1. Ag2SbF8 (001) (C2/m, monoclinic), 8.8 Å thick film: DFT-HSE06 calculated smallest direct gap 0.793 eV
2. Rb2LiRhBr6 (11-20) (P-3m1, trigonal), 10.9 Å thick film: HISS calculated smallest direct gap 3.479 eV